(CH3)2NNH2 adsorbate on molybdenum (110) with ethylbenzene preadsorbed at an areal density of 1.7 nm⁻², 1.75 nm² cell, PhEt: ethylbenzene; rev-vdW-DF2 (remark: this method missed its lab check on clean surfaces; the search may have missed a lower arrangement of the layer); energy of adsorption (negative = exothermic) -1.30 eV
PH3/H:4H-SiC(000-1), with each top-layer C bonded to a single H, not dissociated, surface concentration 1.02E14 cm-2; HSE06-D3//r2SCAN+rVV10 (remark: not checked against measurements); adsorption energy, defined as E(adsorbate/surface) − E(surface) − E(free adsorbate) -0.24 eV